First-principles data

| crystal | space group | system | theory | remark | result |
|---|---|---|---|---|---|
| RhSnS | P21/c | at 600 K | r2SCAN meta-GGA | - | median mean free path Λ of thermal energy carriers 59 nm; median vg of heat-carrying phonons 2.8 km s⁻¹; median phonon lifetime (heat-carrying modes) 18 ps |
| Sr(OH)₂·H₂O | Pmc2₁ | conduction-band electrons | HSE06 with spin–orbit coupling | - | Seebeck coefficient α for a doping density of 1e+18/cm³ at 300 K -402 uV/K; Seebeck coefficient α for a doping density of 1e+19/cm³ at 300 K -212 uV/K; Seebeck coefficient α for a doping density of 1e+20/cm³ at 300 K -68 uV/K |
| Ir₃Ge₇ | Im3̄m | conduction-band electrons | HSE06 with spin–orbit coupling | - | Seebeck coefficient α for a doping density of 1e+18/cm³ at 300 K 35 uV/K; Seebeck coefficient α for a doping density of 1e+19/cm³ at 300 K 34 uV/K; Seebeck coefficient α for a doping density of 1e+20/cm³ at 300 K 24 uV/K; Seebeck coefficient α for a doping density of 1e+21/cm³ at 300 K -24 uV/K |
| BaYMgNbO₆ | P1 | - | r2SCAN meta-GGA | signs depend on the cell's orientation | piezoelectric polarisation per unit strain, e11 -0.18 C/m²; piezoelectric polarisation per unit strain, e12 -0.09 C/m²; piezoelectric polarisation per unit strain, e13 -0.10 C/m²; piezoelectric polarisation per unit strain, e14 0.05 C/m²; piezoelectric polarisation per unit strain, e15 0.06 C/m²; piezoelectric polarisation per unit strain, e16 -0.12 C/m² |
| Zn₃BeS₄ | I4̄2m | at 300 K | r2SCAN meta-GGA | - | lattice thermal conductivity along the a axis within a single 100 nm grain 6.5 W/m-K; intragranular κ_lat along the b axis (grain size 100 nm) 6.5 W/m-K; c-axis κph within one 100 nm crystallite 5.8 W/m-K |
| chalcopyrite MgSnAs₂ | - | - | r2SCAN and r2SCAN+rVV10 | - | maximum polar-mode LO frequency ωLO 309 cm⁻¹ |
| inverse spinel magnesium orthostannate | Imma | conduction-band electrons | r2SCAN with spin–orbit coupling | - | highest power factor normalised by the relaxation time at 300 K 2.4 ×10¹⁰ W/(m K² s); highest power factor normalised by the relaxation time at 600 K 6.6 ×10¹⁰ W/(m K² s); highest power factor normalised by the relaxation time at 900 K 12 ×10¹⁰ W/(m K² s) |
| AlPSe₃S | P1 | - | r2SCAN+rVV10 | - | average self-force constant of Al 177 N/m; average self-force constant of P 303 N/m; average self-force constant of Se 137 N/m; average self-force constant of S 156 N/m |
| Ba₂Ca₂Bi₂Se | I4/mmm | - | HSE06 hybrid DFT | - | ε_inf 9.53; n 3.09; linear birefringence 0.166; reflectance R (hν < Eg) 0.261; electronic part of the polarisability (αel) 46.6 Å³ per formula unit |
| Fe3Ge2O8 | P21/c | at 300 K | r2SCAN+U | - | 3rd-order/2nd-order force ratio in percent for thermal displacements with classical statistics 16; 4ph percentage of the scattering rate of heat-carrying modes 3; percentage of lattice thermal conductivity from wave-like tunnelling 9 |
| PbZrO3 | P4mm | electrons | r2SCAN with spin–orbit coupling | - | Seebeck coefficient α for a doping density of 1e+18/cm³ at 600 K -461 uV/K; Seebeck coefficient α for a doping density of 1e+19/cm³ at 600 K -266 uV/K; Seebeck coefficient α for a doping density of 1e+20/cm³ at 600 K -101 uV/K |
| Cu₂MgSnTe₄ | I4̄ | - | r2SCAN+rVV10 | may be too low, without LO-TO splitting | highest phonon frequency ω_max 269 cm⁻¹ |
| AgCuAl₂Te₄ | I4̄2m | at 300 K | r2SCAN+rVV10 | - | lattice thermal conductivity along the a axis within a single 100 nm grain 2.5 W/m-K; intragranular κ_lat along the b axis (grain size 100 nm) 2.5 W/m-K; c-axis κph within one 100 nm crystallite 1.5 W/m-K |
| Ca₂GaRuO₆ | P2₁/c | at 300 K | r2SCAN meta-GGA | - | phonon frequency below which 50% of the heat is carried for a grain size of 100 nm 102 cm⁻¹; phonon frequency below which 90% of the heat is carried for a grain size of 100 nm 233 cm⁻¹ |
| beta-tungsten diphosphide | - | - | r2SCAN meta-GGA | - | plasma frequency ωp 2.4 eV; Fermi velocity vF (rms) 0.43 ×10⁶ m/s; Allen–Dynes logarithmically averaged phonon energy 26 meV; root-mean-square phonon energy ħω_2 weighted by electron–phonon coupling 33 meV; product λ⟨ω²⟩ of electron-phonon coupling strength and mean-square phonon energy 200 meV²; energy below which phonons contribute 50% of the EPC constant λ 23 meV |
| Ba2CrO4 | Pnma | - | r2SCAN+U | - | percentage change in lattice constant a for a volume change of 1% 0.18; axial strain εb (%) at a volume strain of 1% 0.38; linear strain along c (%) per 1% increase in volume 0.45 |
| Cd₂Sn₂SbP₃ | C2 | - | r2SCAN+rVV10 and r2SCAN | signs depend on the cell's orientation | piezoelectric modulus d34 -0.9 pC/N; piezoelectric modulus d36 -1.4 pC/N |
| potassium tetracyanidocuprate(I) (K₃Cu(CN)₄) | R3c | - | r2SCAN meta-GGA | - | frequency ω of the strongest infrared-active mode 2113 cm⁻¹; infrared intensity IIR of the strongest IR-active phonon 853 km/mol; total integrated IR intensity 2189 km/mol; maximum polar-mode LO frequency ωLO 2143 cm⁻¹ |
| MnInBr₃ | Pnma | - | r2SCAN+U+rVV10 and PBEsol+U | - | frequency ω of the strongest infrared-active mode 138 cm⁻¹; infrared intensity IIR of the strongest IR-active phonon 175 km/mol; total integrated IR intensity 744 km/mol; maximum polar-mode LO frequency ωLO 213 cm⁻¹ |
| YMoO3 | Pnma | - | r2SCAN+U | - | average frequency weighted by the Y partial VDOS 173 cm⁻¹; average frequency weighted by the Mo partial VDOS 235 cm⁻¹; average frequency weighted by the O partial VDOS 414 cm⁻¹ |
| hexagonal Ga2S3 | P61 | holes | r2SCAN with spin–orbit coupling | - | highest power factor normalised by the relaxation time at 300 K 11 ×10¹⁰ W/(m K² s); highest power factor normalised by the relaxation time at 600 K 18 ×10¹⁰ W/(m K² s); highest power factor normalised by the relaxation time at 900 K 20 ×10¹⁰ W/(m K² s) |
| monocalcium gallate (CaGa₂O₄) | Ama2 | - | r2SCAN meta-GGA | - | ΔEf -2.4 eV/atom |
| SrP | P6̄2m | at 600 K | r2SCAN+rVV10 | - | median mean free path Λ of thermal energy carriers 19 nm; median vg of heat-carrying phonons 2.7 km s⁻¹; median phonon lifetime (heat-carrying modes) 6.3 ps |
| strontium dialuminate (SrAl₄O₇) | C2/c | - | r2SCAN meta-GGA | - | dω/dP of the highest-frequency phonon 6.2 cm-1/GPa; Grüneisen constant of the highest-frequency vibration 0.73; minimum mode Grüneisen parameter for frequencies at or above 50 cm-1 -1.4; B 113 GPa |